Simulation summary

r2SCAN predicts that BaCa₂MgPd intermetallic (P4/mmm) has a nearest neighbours (Mg–Pd) of 2.72 Å, a nearest neighbours (Ca–Pd) of 2.81 Å and a nearest neighbours (Ba–Ca) of 3.92 Å.

r2SCAN gives ordered CaIn₀.₈Ga₀.₂ (P4/mmm) a nearest neighbours (Ca–Ga) of 3.20 Å and a nearest neighbours (Ca–In) of 3.31 Å.

r2SCAN+rVV10 predicts that YInSe₃ (yttrium indium selenide) (R3m) has a nearest neighbours (In–Se) of 2.53 Å and a nearest neighbours (Y–Se) of 2.78 Å.

r2SCAN+U predicts that RbPbCrF₆ (rubidium lead chromium fluoride) (P3) has a nearest neighbours (Cr–F) of 1.89 Å, a nearest neighbours (Pb–F) of 2.40 Å and a nearest neighbours (Rb–F) of 2.81 Å.